r2SCAN meta-GGA gives Mg2HfO4 (space group C2/m) a density of 5.416 g/cm³, a mean distance to the nearest neighbour of 1.979 Å, a lattice constant a of 10.98 Å, a lattice constant b of 3.302 Å, a lattice constant c of 5.133 Å and a β of the conventional cell of 106.4 °.

HSE06 hybrid DFT gives ZnHgIn2F10 (space group P-1) a density of 5.323 g/cm³, a mean distance to the nearest neighbour of 2.049 Å, a lattice constant a of 5.289 Å, a lattice constant b of 5.810 Å, a lattice constant c of 8.022 Å and a mean distance from Zn to its 6 nearest neighbours of 2.055 Å.

r2SCAN meta-GGA gives MgBe3Se4 (space group P-43m) a density of 3.933 g/cm³, a mean distance to the nearest neighbour of 2.305 Å, a lattice constant a of 5.372 Å, a mean distance from Mg to its 4 nearest neighbours of 2.480 Å and a mean distance from Be to its 4 nearest neighbours of 2.280 Å.

r2SCAN meta-GGA gives A15 Ti3Ir (+3.6% (001) biaxial strain) a density of 8.798 g/cm³, a mean distance to the nearest neighbour of 2.554 Å, a shortest distance from Ir to its first shell of neighbours of 2.700 Å, a longest distance from Ir to its first shell of neighbours of 2.890 Å and a strain normal to the (001) plane of -5.252 %.

HSE06 hybrid DFT predicts that CdGa2Te2Se2 (space group C2) has a density of 5.328 g/cm³, a mean distance to the nearest neighbour of 2.528 Å, a lattice constant a of 8.393 Å, a lattice constant b of 11.30 Å, a lattice constant c of 5.987 Å and a β of the conventional cell of 133.1 °.

r2SCAN meta-GGA predicts that CdPbS2 (space group P4/mmm) has a density of 6.767 g/cm³, a mean distance to the nearest neighbour of 2.864 Å, a mean distance from Pb to its 6 nearest neighbours of 2.866 Å and a mean distance from Cd to its 6 nearest neighbours of 2.866 Å.

r2SCAN meta-GGA gives Ga2Al3Se8 (space group C2/m) a density of 4.939 g/cm³, a mean distance to the nearest neighbour of 2.451 Å, a lattice constant a of 12.52 Å, a lattice constant b of 7.540 Å, a lattice constant c of 6.495 Å and a β of the conventional cell of 110.8 °.

r2SCAN meta-GGA gives SrSnF6 (space group R-3) a density of 5.047 g/cm³, a mean distance to the nearest neighbour of 2.060 Å, a lattice constant a of 7.150 Å, a lattice constant c of 7.142 Å and a mean distance from the Sr site to its 12 nearest neighbours of 2.730 Å.

r2SCAN meta-GGA gives Au3Cu (space group P4/mmm) a density of 16.93 g/cm³, a mean distance to the nearest neighbour of 2.728 Å, a lattice constant a of 2.862 Å, a lattice constant c of 7.834 Å and a mean distance from the Au site to its 12 nearest neighbours of 2.865 Å.

DFT (PBEsol) gives In2AlGaS4 (space group P1) a density of 3.992 g/cm³, a mean distance to the nearest neighbour of 2.431 Å, a lattice constant a of 5.918 Å, a lattice constant b of 6.039 Å, a lattice constant c of 6.763 Å and a mean distance from the S site to its 2 nearest neighbours of 2.284 Å.

r2SCAN meta-GGA predicts that MoNb2Si2 (space group P4/mbm) has a density of 7.325 g/cm³, a mean distance to the nearest neighbour of 2.512 Å, a lattice constant a of 6.587 Å, a lattice constant c of 3.531 Å and a mean distance from the Mo site to its 4 nearest neighbours of 2.584 Å.

r2SCAN meta-GGA predicts that In2Ga2PSbAsN (space group Pm) has a density of 5.582 g/cm³, a mean distance to the nearest neighbour of 2.300 Å, a lattice constant a of 5.636 Å, a lattice constant b of 4.047 Å, a lattice constant c of 7.964 Å and a β of the conventional cell of 90.45 °.

r2SCAN meta-GGA gives Be4S3O (space group P-43m) a density of 2.513 g/cm³, a mean distance to the nearest neighbour of 1.883 Å, a lattice constant a of 4.609 Å and a mean distance from the S site to its 4 nearest neighbours of 2.086 Å.

r2SCAN meta-GGA predicts that HgZn4S4Te (space group R3m) has a density of 5.297 g/cm³, a mean distance to the nearest neighbour of 2.383 Å, a lattice constant a of 3.979 Å, a lattice constant c of 49.24 Å and a mean distance from the Hg site to its 4 nearest neighbours of 2.533 Å.

As measured, OsO2 (P42/mnm) has a density of 11.37 g/cm³ (294.55 K, brown form). r2SCAN meta-GGA predicts that OsO2 (osmium dioxide) (space group Pa-3) has a density of 12.56 g/cm³, a mean distance to the nearest neighbour of 2.004 Å, a lattice constant a of 4.899 Å and a mean distance from the Os site to its 6 nearest neighbours of 2.004 Å.

DFT (PBEsol) predicts that HgAlSBr (space group Cm) has a density of 5.020 g/cm³, a mean distance to the nearest neighbour of 2.579 Å, a lattice constant a of 6.265 Å, a lattice constant b of 3.618 Å, a lattice constant c of 10.07 Å and a β of the conventional cell of 100.3 °.

r2SCAN meta-GGA gives RuPtCuAl (space group Pmmm) a density of 12.07 g/cm³, a mean distance to the nearest neighbour of 2.584 Å, a lattice constant a of 3.126 Å, a lattice constant b of 4.115 Å, a lattice constant c of 4.135 Å and a mean distance from the Ru site to its 12 nearest neighbours of 2.698 Å.

HSE06 hybrid DFT gives Pb3SnTi2O9 (space group P4mm) a density of 7.824 g/cm³, a mean distance to the nearest neighbour of 2.011 Å, a lattice constant a of 3.832 Å and a mean distance from the Sn site to its 5 nearest neighbours of 2.020 Å.

r2SCAN meta-GGA gives Heusler MgPd2In a density of 8.809 g/cm³, a mean distance to the nearest neighbour of 2.783 Å, a lattice constant a of 6.426 Å and a mean distance from the Mg site to its 8 nearest neighbours of 2.783 Å.

r2SCAN meta-GGA gives MgCdHgCuO4 (space group Cm) a density of 7.215 g/cm³, a mean distance to the nearest neighbour of 2.023 Å, a lattice constant a of 11.51 Å, a lattice constant b of 3.628 Å, a lattice constant c of 5.581 Å and a β of the conventional cell of 113.4 °.

r2SCAN meta-GGA gives ScCuOTe (space group P4/nmm) a density of 6.201 g/cm³, a mean distance to the nearest neighbour of 2.389 Å, a lattice constant a of 3.802 Å, a lattice constant c of 9.343 Å and a mean distance from the Te site to its 4 nearest neighbours of 2.651 Å.

DFT (PBEsol) gives LaWO4 (space group Cmmm) a density of 7.519 g/cm³, a mean distance to the nearest neighbour of 2.021 Å, a lattice constant a of 7.143 Å, a lattice constant b of 7.147 Å, a lattice constant c of 3.346 Å and a mean distance from the La site to its 6 nearest neighbours of 2.381 Å.

r2SCAN meta-GGA predicts that Sc3C (space group R-3c) has a density of 3.182 g/cm³, a mean distance to the nearest neighbour of 2.305 Å, a lattice constant a of 5.712 Å, a lattice constant c of 16.27 Å and a mean distance from the C site to its 6 nearest neighbours of 2.305 Å.

In experiments on HgBr2 (rhombic, Cmc21), the density is 6.109 g/cm³ (298 K). r2SCAN+rVV10 gives HgBr2 (mercuric bromide) (space group P3m1) a density of 6.798 g/cm³, a mean distance to the nearest neighbour of 2.822 Å, a lattice constant a of 4.036 Å, a lattice constant c of 18.73 Å and a mean distance from the Hg site to its 6 nearest neighbours of 2.822 Å.